Calculated properties

HSE06 predicts that an O vacancy near the monoclinic-ZrO$_2$(001)/amorphous-SiO$_2$ interface (distance into monoclinic ZrO$_2$ from interface 2: 0.5 Å, neighbours 1 Si, 2 Zr) (remark: one site in one model; a nearby site is lower; a lower state of another sort isn't counted; this method missed its lab check; includes rebonding) has a ΔQ (+2/0) of 10.5 amu^½ Å.

r²SCAN predicts that the Au–N complex (Au$_{\mathrm{Si}}$–N$_{\mathrm{Si}}$) in c-elemental silicon (spin state with total moment 2 μB for defect charge 0 and 1 μB for defect charge -1) (remark: the spin is unsure) has a ΔQ (0/-1) of 2.19 amu^½ Å and a largest atomic displacement between the 0 and -1 charge states of 0.11 Å.

HSE06 gives near-interface In_Hf in an a-HfO$_2$/a-InGa$_3$Zn$_2$O$_8$ stack (within a-HfO$_2$, 5.7 Å beyond interface 1, first shell of 7 O) (remark: one site in one model; involves a charge at which the stack's own anions bond to each other; this method missed its lab check; includes rebonding) a ΔQ (+1/-1) of 13.5 amu^½ Å.

DD-r2SCAN gives As on N's site next to interstitial N in wurtzite GaN [P63mc] (net spin 0 μB at charge +3 and 1 μB at charge +2) (remark: it has rearranged away from the named sites; one charge is never the lowest (negative U)) a ΔQ (+3/+2) of 13.40 amu^½ Å and a largest atomic displacement between the +3 and +2 charge states of 1.04 Å.

HISS predicts that the Ti–N complex (Ti$_{\mathrm{Hf}}$–N$_{\mathrm{i}}$) in monoclinic hafnium dioxide [#14] (M$_{tot}$ = 1 μ_B at q = -2, M$_{tot}$ = 0 μ_B at q = -3, metastable state at q = -2) (remark: one charge is never the lowest (negative U); the same atoms are lower as another defect) has a ΔQ (-2/-3) of 5.55 amu^½ Å and a largest atomic displacement between the -2 and -3 charge states of 0.38 Å.

HSE06 predicts that interstitial O near the SiO$_2$/Si(111) interface (interface 2, 0.7 Å deep in Si, 2 bonded Si neighbours when charged 0, 2 when charged -2) (remark: one site in one model; one charge is only metastable; its rebonding leaves an atom further out short of a bond; its depth differs with its charge; this method missed its lab check) has a ΔQ (-1/-2) of 2.3 amu^½ Å.

HSE06 gives O interstitial (O_i) near the interface, o-Hf$_{0.5}$Zr$_{0.5}$O$_2$(100) on a-SiO$_2$ (0.4 Å into the orthorhombic Hf0.5Zr0.5O2 from interface 1, bonded to 1 Hf + 2 O at charge +2, bonded to 1 Hf + 1 Si + 1 Zr at charge -2) (remark: one site in one model; a metastable level; the defect moves or rebonds away from this site; this method missed its lab check; includes rebonding) a ΔQ (0/-1) of 7.9 amu^½ Å.

HISS predicts that interstitial N in monoclinic ZrO2 [P21/c] (net spin 1 μB at charge +2 and 0 μB at charge +1) has a ΔQ (+2/+1) of 3.04 amu^½ Å and a largest atomic displacement between the +2 and +1 charge states of 0.44 Å.

r²SCAN gives the C–H complex (C$_{\mathrm{O}}$–H$_{\mathrm{i}}$) in hafnium zirconate [#7] (O site, 2 Hf + 1 Zr neighbours at a mean 2.11 Å, net moment 1 μB at charge 0 and 0 μB at charge -1, metastable form at charge -1) (remark: one charge is never the lowest (negative U)) a ΔQ (0/-1) of 2.61 amu^½ Å and a largest atomic displacement between the 0 and -1 charge states of 0.37 Å.

HISS gives Cu on B's site in cubic BAs [F-43m] (net spin 1 μB at charge -1 and 0 μB at charge -2) a ΔQ (-1/-2) of 1.33 amu^½ Å and a largest atomic displacement between the -1 and -2 charge states of 0.07 Å.

DD-r2SCAN predicts that a N-for-O substitution (N$_{\mathrm{O}}$) in theta-aluminium oxide [#12] (O site with Al coordination number 4 and average bond distance 1.93 Å, supercell moment 1 μB for charge 0, 0 μB for charge -1, metastable atomic arrangement for charge 0) has a ΔQ (0/-1) of 1.89 amu^½ Å and a largest atomic displacement between the 0 and -1 charge states of 0.20 Å.

HSE06 predicts that a Si vacancy near the interface of SiO$_2$ on the polar faces of 4H-SiC (model 4) (in 4H-SiC at a depth of 1.3 Å from its C-face (000$\bar{1}$) interface with SiO$_2$ (no. 2), 4 C in the site's first shell) (remark: one site in one model; the defect moves or rebonds away from this site; includes a wider rearrangement of the stack; not converged with the cell's size; this method missed its lab check; includes rebonding) has a ΔQ (+1/-1) of 9.5 amu^½ Å.

HSE06 gives the C–H complex (C$_{\mathrm{Si}}$–H$_{\mathrm{i}}$) in quartz (silicon(IV) oxide) [#154] (M$_{tot}$ = 0 μ_B at q = +1, M$_{tot}$ = 1 μ_B at q = 0, metastable state at q = 0) (remark: one charge is never the lowest (negative U)) a ΔQ (+1/0) of 3.06 amu^½ Å and a largest atomic displacement between the +1 and 0 charge states of 0.73 Å.

HISS predicts that an Os-for-Zn substitution (Os$_{\mathrm{Zn}}$) in B4 zinc monoxide (spin state with total moment 1 μB for defect charge +3 and 0 μB for defect charge +2) has a ΔQ (+3/+2) of 2.36 amu^½ Å and a largest atomic displacement between the +3 and +2 charge states of 0.14 Å.

r²SCAN predicts that a W-for-Ge substitution (W$_{\mathrm{Ge}}$) in argutite (germanium oxide) (spin state with total moment 0 μB for defect charge +2 and 1 μB for defect charge +1) has a ΔQ (+2/+1) of 1.15 amu^½ Å and a largest atomic displacement between the +2 and +1 charge states of 0.07 Å.

r²SCAN predicts that a Sc-for-La substitution (Sc$_{\mathrm{La}}$) in A-lanthanum(III) oxide (spin state with total moment 1 μB for defect charge +1 and 0 μB for defect charge 0) (remark: one charge would lose its carrier to a band) has a ΔQ (+1/0) of 2.29 amu^½ Å and a largest atomic displacement between the +1 and 0 charge states of 0.10 Å.